DFT results

With r²SCAN+rVV10, we obtain for the reaction [C4H10N]H* + RuO4 → [C4H10N]ORuO2(OH)* at a full inhibitor layer of butylamine (bound by BuNH2 → C4H11N*; 1.7 per nm²) on amorphous Si3N4 with 4.3 NH2 and 4.3 NH per 100 Å² of surface (surface cell area 1.16 nm²) (remark: not checked against measurements; its edge-sharing tetrahedra may be unusually reactive; one patch of a glass that a learned potential made; the slab has a lower form) a transition-state energy referenced to the reactants at infinite separation of -0.28 eV and a ΔE, separated reactants → adsorbed products of -2.32 eV. Calculations on the reaction Ru(dmbd)(CO)3 → Ru(dmbd)(CO)2* + CO (Ru(dmbd)(CO)3 = tricarbonyl(2,3-dimethylbutadiene)ruthenium) at a full inhibitor layer of bis(dimethylamino)dimethylsilane (bound by SiMe2(NMe2)2 + H* → SiC4H12N* + C2H7N; 0.7 per nm²) on methylated amorphous SiO2 with 2.8 × 10¹⁴ Si-CH3/cm² and 1.4 × 10¹⁴ OH/cm² (SiOCH model) (surface cell area 1.45 nm²) with optB88-vdW//r²SCAN+rVV10 (remark: not checked against measurements; from a constrained structure, not a true saddle; one patch of a glass that a learned potential made; the constraint may raise the top; the slab may have a lower form; the true top may be higher) yield a transition-state energy referenced to the reactants at infinite separation of 2.04 eV, an activation barrier from the adsorbed state of 2.87 eV and a transition-state destabilization by the inhibitor (positive if raised), inhibited minus uninhibited surface at their respective best sites of 1.35 eV. Calculations on the reaction Al-O + HBr → Al-Br + H-O of one molecule with one Al-O bond in non-crystalline Al2O3 (for one representative 1.74 Å Al–O bond, attacked Al coordinated by 4 O, leaving O by 3 Al, at 114° and 116° to the breaking bond) with rev-vdW-DF2 on r²SCAN+rVV10 geometries (remark: barely checked against measurements; a learned potential made the glass; other bonds change too; probably about 0.2 eV too low, to judge by coupled cluster on molecules; the search is unsure in glasses with a metal; the highest of 2 saddles; the attacked bond doesn't fully break; a higher saddle may lie on the way; the search may have missed a lower form) yield a ΔE‡ (relative to the separated gas molecule and glass) of 2.90 eV. With rev-vdW-DF2//r²SCAN+rVV10, we obtain for the reaction Hf(NEtMe)4 → C12H31HfN4* + H* (by C-H scission; Hf(NEtMe)4 = tetrakis(ethylmethylamido)hafnium) at a full inhibitor layer of aniline (bound by aniline → C6H6N* + ½ H2; 1.9 per nm²), less one molecule per cell, on bare Ru(0001) (1.57 nm² cell) (remark: not checked against measurements) a transition-state energy referenced to the reactants at infinite separation of -1.80 eV, an activation barrier from the adsorbed state of 0.53 eV, a transition-state destabilization by the inhibitor (positive if raised), inhibited minus uninhibited surface at their respective best sites of 0.90 eV and a ΔE, separated reactants → adsorbed products of -2.47 eV. Calculations on the reaction HfCl4 → HfCl3* + Cl* at a full inhibitor layer of isopropanol (bound by iPrOH → C3H7O* + ½ H2; 4.0 per nm²) on bare W(110) (1.48 nm² cell) with rev-vdW-DF2//r²SCAN+rVV10 (remark: not checked against measurements; the inhibitors move aside, over an unknown barrier; the top may be a constrained point on the way into the layer) yield a transition-state energy referenced to the reactants at infinite separation of 0.72 eV and a transition-state destabilization by the inhibitor (positive if raised), inhibited minus uninhibited surface at their respective best sites of 3.34 eV. With ωB97M-V//r²SCAN+rVV10, we obtain for the reaction Ru(tmm)(CO)3 → Ru(tmm)(CO)2* + CO (Ru(tmm)(CO)3 = tricarbonyl(trimethylenemethane)ruthenium) at a full inhibitor layer of bis(dimethylamino)dimethylsilane (bound by SiMe2(NMe2)2 + H* → SiC4H12N* + C2H7N; 1.7 per nm²) on amorphous HfO2 with 6.7 OH per 100 Å² of surface (surface cell area 1.19 nm²) (remark: not checked against measurements; one patch of a glass that a learned potential made) a transition-state energy referenced to the reactants at infinite separation of 1.06 eV, an activation barrier from the adsorbed state of 1.70 eV, a transition-state destabilization by the inhibitor (positive if raised), inhibited minus uninhibited surface at their respective best sites of 0.36 eV, a ΔE, separated reactants → adsorbed products of 0.92 eV and a ΔE, separated reactants → separated products of 1.16 eV.